With rev-vdW-DF2, we obtain for neutral antisite Te on the W sublattice (Te<sub>W</sub>) (site 3 of 4) in monoclinic ordered WS<sub>0.25</sub>Te<sub>1.75</sub> [Cm] (24-atom cell, chemical potentials of the pure elements) (remark: doubtful: it includes the strain energy of another functional's geometry) a formation energy of 2.9 eV.
Calculations on orthorhombic Ir<sub>2</sub>RbCs<sub>3</sub>Cl<sub>2</sub>Br<sub>10</sub> [Pmm2] with DFT-r2SCAN yield an average volume per atom of 33 A^3/atom.